Compound  Symmetry  Method  Remark  Bulk-to-shear modulus ratio  Longitudinal wave speed c_L [km s⁻¹]  Shear sound velocity [km s⁻¹]  Average sound speed v_avg [km s⁻¹]  T_D [K]  Minimum lattice thermal conductivity [W/(m·K)]
YMg5Ni2  Immm  r2SCAN meta-GGA  metallic, and in good metals electrons carry most of the heat  2.30  5.23  2.74  3.07  338  0.82
PtSnSe4  P2/m  r²SCAN+rVV10  -  1.66  3.11  1.80  2.00  207  0.45